When K2MnH6 in Fm-3m is calculated with r2SCAN, the electron effective mass is 2.30 mₑ.

When the Cd_In defect in AlGa₃In₄Se₈ in P4̄2m, #111 (site fraction 1/8) is calculated with PBEsol, the substitution energy E_sub is 0.58 eV.

When a (001) slab of Ta₃Hf₂ (thickness ≈ 9 Å, indexed as {433} in the underlying cubic cell, Zr substituted for the outermost Hf) is calculated with r2SCAN, the DOS near EF (about ±0.2 eV) is 1.070 states/eV per atom.

When the Al_Ga defect in Ga₃Zr₅ in P6₃/mcm, #193 (x_Al = 16.7%) is calculated with PBEsol, the DOS near EF (about ±0.4 eV) is 0.973 states/eV per atom.

When VNbO₅ in Pmn2₁, #31 is calculated with PET-OMAD-S+D3(BJ) (machine-learned potential), the elastic Debye temperature θD is 384.0 K.

We ran HSE06 on InHf₄MgN₂(112̄0) in P6̄m2, #187 (thickness t = 6.4 Å) and found that its calculated VBM–CBM gap is 0.00 eV.

When Cu₅PdY₆(0 1 0) in Cmmm, #65 (thickness t = 14.6 Å) is calculated with HSE06 (remark: doubtful: it includes the strain energy of another functional's geometry), the surface energy σ is 1.13 J/m².

We ran PBEsol on the neutral v_N defect (site 3 of 3) in CrTi₃N₄ in Pmmm, #47 (32-atom supercell) and found that its DOS near EF (about ±0.4 eV) is 0.456 states/eV per atom, its spin polarization near the Fermi level is -0.78 % and its largest on-site spin moment is 1.912 Bohr magnetons.

When ordered Ba₀.₇₅Ca₀.₂₅Te in Cmmm, #65 is calculated with r2SCAN, the directionally averaged hole effective mass (harmonic mean) is 0.404 mₑ.

We ran HSE06 on YLaN₂ in P4/mmm, #123 and found that its calculated VBM–CBM gap is 0.51 eV.

When Ti₆C₂N(1 0 0) in P4₂/mnm, #136 (thickness t = 9.9 Å) is calculated with HSE12s, the work function Φ is 3.04 eV.

When the neutral v_Ir defect (10-fold site) in Ir₆SrSiAs₃ in P6̄m2, #187 (33-atom supercell) is calculated with r2SCAN, the avg. 1NN radial relaxation around the defect (+ outward, − inward) is -0.040 Å and the maximum host-atom displacement Δr_max is 0.092 Å.